DFT results

Formula & Space group & System & Method & Result \\
\hline
HfScP2 & No. 166 & - & TM & density of states N(E) averaged over approximately E_F ± 0.2 eV 0.341 states/eV per atom; average electron speed at the Fermi level 7.019 10⁵ m/s \\
ZnZr2 & No. 139 & - & DFT (r2SCAN) & density of states N(E) averaged over approximately E_F ± 0.2 eV 0.943 states/eV per atom; average electron speed at the Fermi level 3.347 10⁵ m/s; unscreened plasma energy averaged over polarisation directions 4.046 eV; bare in-plane plasma frequency ω_p,ab 4.372 eV; intraband plasma energy for polarisation parallel to the c axis 3.299 eV; orientation-averaged ρλ product 12.05 10⁻¹⁶ Ω m² \\
GaAl2MoSc2 & No. 12 & - & DFT (PBEsol) & density of states N(E) averaged over approximately E_F ± 0.2 eV 0.772 states/eV per atom \\
InCu4Ca & No. 216 & [001] axis strained uniaxially by -0.75% & DFT (PBEsol) & density of states N(E) averaged over approximately E_F ± 0.2 eV 0.477 states/eV per atom; energy difference ΔE with respect to the unstrained lattice 0.285 meV atom⁻¹; uniaxial stress σ (positive in tension) -0.773 GPa \\
Cd2RhMg3 & No. 123 & cell parameters taken from Mg3RhAg2 & hybrid DFT (HSE06) & density of states N(E) averaged over approximately E_F ± 0.2 eV 0.214 states/eV per atom \\
SnCuHf & No. 186 & [1-100] axis strained uniaxially by -1% & r2SCAN+SOC & density of states N(E) averaged over approximately E_F ± 0.2 eV 0.355 states/eV per atom \\
Ga2Ti6P & No. 189 & - & hybrid DFT (HSE06) & density of states N(E) averaged over approximately E_F ± 0.2 eV 0.561 states/eV per atom \\
ZrHfS2Te2 & No. 164 & - & vdW-DF & density of states N(E) averaged over approximately E_F ± 0.2 eV 0.311 states/eV per atom \\